{"compound": "Ga3In2P4As", "space_group": "Cm", "system": "ε_[100] = +2%, uniaxial", "method": "PBEsol", "strain energy per atom [meV/atom]": 3.334, "uniaxial stress (+ tensile, − compressive) [GPa]": 2.424}
{"compound": "Sr2TaNO3", "space_group": "Immm", "system": "+3% biaxial strain in the (001) plane", "method": "N12", "strain energy per atom [meV/atom]": 22.65, "avg. in-plane stress (+ = tension) [GPa]": 8.145}
{"compound": "PdCo4Fe3", "space_group": "Pm", "system": "(001) plane strained biaxially by +1.5%, remaining dimensions unchanged", "method": "PBEsol", "remark": "doubtful", "strain energy per atom [meV/atom]": 6.718}
{"compound": "Si2C3", "space_group": "C2/m", "system": "+1% uniaxial strain along [100]", "method": "Tersoff (force field)", "remark": "doubtful: it relaxed to a cell whose proportions differ from the given one's by over 8%", "strain energy per atom [meV/atom]": 2.269, "uniaxial stress (+ tensile, − compressive) [GPa]": 6.238}
{"compound": "La2CuSn6", "space_group": "Amm2", "system": "+1% biaxial strain in the (001) plane", "method": "PET-OMAD-S (machine-learned potential)", "strain energy per atom [meV/atom]": 1.823, "avg. in-plane stress (+ = tension) [GPa]": 1.054}
{"compound": "AgCuC4N6", "space_group": "Amm2", "system": "(001) plane strained biaxially by +2%, remaining dimensions unchanged", "method": "PET-OMat-S (machine-learned potential)", "remark": "doubtful: it relaxed to a cell whose proportions differ from the given one's by over 8%", "strain energy per atom [meV/atom]": 1.075, "avg. in-plane stress (+ = tension) [GPa]": 0.471}
{"compound": "HfGa2MgO6", "space_group": "R3", "system": "+3% strain along the [0001] axis, no transverse cell relaxation", "method": "PBEsol", "strain energy per atom [meV/atom]": 7.256, "uniaxial stress (+ tensile, − compressive) [GPa]": 7.607}
{"compound": "Cd2Hg3S5", "space_group": "R3m", "system": "+1.2% uniaxial strain along [1-100]", "method": "PBEsol", "strain energy per atom [meV/atom]": 0.473, "uniaxial stress (+ tensile, − compressive) [GPa]": 0.563}
{"compound": "Ba2CoZnO2S2", "space_group": "P3m1", "system": "+3.6% biaxial strain in the (0001) plane", "method": "MACE-MPA-0 (machine-learned potential)", "strain energy per atom [meV/atom]": 16.45, "avg. in-plane stress (+ = tension) [GPa]": 3.166}
{"compound": "Fe2UP2", "space_group": "P4/nmm", "system": "(001) in-plane biaxial strain of +0.5%", "method": "MACE-MPA-0 (machine-learned potential)", "strain energy per atom [meV/atom]": 0.542, "avg. in-plane stress (+ = tension) [GPa]": 1.260}
{"compound": "BaYAgSe3", "space_group": "Cmcm", "system": "+2% biaxial strain in the (001) plane, other dimensions held", "method": "MACE-MPA-0 (machine-learned potential)", "strain energy per atom [meV/atom]": 6.923, "avg. in-plane stress (+ = tension) [GPa]": 1.922}
{"compound": "Ir3MoTi2Hf2", "space_group": "I-4m2", "system": "(001) plane strained biaxially by +1%, remaining dimensions unchanged", "method": "PET-MAD-S 1.6 (machine-learned potential)", "strain energy per atom [meV/atom]": 4.173, "avg. in-plane stress (+ = tension) [GPa]": 4.072}
{"compound": "AlCu4Ni2", "space_group": "R3m", "system": "(0001) plane strained biaxially by -2.4%, remaining dimensions unchanged", "method": "PET-OMat-S (machine-learned potential)", "strain energy per atom [meV/atom]": 15.68, "avg. in-plane stress (+ = tension) [GPa]": -9.436}
{"compound": "Sn2Au2Ag2SrBaSe8", "space_group": "P2", "system": "(001) plane strained biaxially by +2%, remaining dimensions unchanged", "method": "PET-MAD-S 1.6 (machine-learned potential)", "strain energy per atom [meV/atom]": 5.493, "avg. in-plane stress (+ = tension) [GPa]": 1.503}
{"compound": "CrRuIrGa", "space_group": "R3m", "system": "-2% uniaxial strain along [1-100]", "method": "PBEsol", "strain energy per atom [meV/atom]": 6.177, "uniaxial stress (+ tensile, − compressive) [GPa]": -7.500}
{"compound": "Cu5Zn2Ga", "space_group": "I4/mmm", "system": "+1.2% uniaxial strain along [110]", "method": "MACE-MPA-0 (machine-learned potential)", "strain energy per atom [meV/atom]": 0.396, "uniaxial stress (+ tensile, − compressive) [GPa]": 0.783}